Computed values

When Cd2Sn2AsP2Sb [C2] is calculated with GGA-PBEsol (remark: without LO-TO splitting), the maximum zone-center phonon frequency (no LO-TO splitting) is 308 cm⁻¹.